Calculated properties

* O vacancy with added F near the amorphous HfO2/amorphous In3GaZn2O8 interface, 0.0 Å into the amorphous HfO2 from interface 2: HSE (remark: one site in one model; includes a wider rearrangement of the stack; a lower structure may be missing; not checked against measurements) F binding energy relative to interstitial F 5.7 Å into a-HfO2, positive if bound, EF at the VBM of a-In3GaZn2O8 1.31 eV